Crystal  Symmetry  Case  Method  V/N [Å3/atom]
NiFeCaSi₂  I4̄m2  -3% biaxial strain in the (001) plane  HSE06  14